Simulation summary

ordered YBr0.5Cl2.5 (space group Cm) / r2SCAN+rVV10 / volume: 30.7 Å³/atom
Cs2HfCl6 (space group Fm-3m) / the Bethe-Salpeter equation (on r2SCAN's bands) / binding energy of the lowest singlet exciton by the Bethe-Salpeter equation: 2.044 eV / height of the first bright exciton above the lowest singlet: 389 meV / total oscillator strength of the first bright exciton: 1.55 per nm³ / best-polarised oscillator strength of the first bright exciton: 1.6 per nm³ / height of the lowest singlet exciton above the lowest triplet: 232.5 meV
LiNdSe2 (space group P-3m1) / hybrid DFT (HSE06) (remark: 4f levels left out) / calculated least direct gap: 2.60 eV
cubic perovskite CsPbBr3 / r2SCAN with spin-orbit coupling / spin splitting at the valence edge in r2SCAN: 0.000 meV / Rashba coefficient of the valence edge in r2SCAN: 0.00 eV Å / split-off energy of the conduction edge in r2SCAN: 1.684 eV / spin splitting at the conduction edge in r2SCAN: 0.000 meV / Rashba coefficient of the conduction edge in r2SCAN: 0.00 eV Å
CsAg (space group Pm-3m) / DFT (PBE) / density: 4.30 g/cm³ / cohesive energy: 1.56 eV/atom / states at Fermi level: 0.04 per eV per atom
Ta2CN (space group R-3m), compare: mixture / DFT (PBE) / band gap in PBE: 0.00 eV
NaMn4AsSe3 (space group Pmm2) / DFT (r2SCAN) / energy of formation: -0.82 eV/atom
Cs2TeI6 (space group Fm-3m) / hybrid DFT (HSE06) / calculated least direct gap: 2.22 eV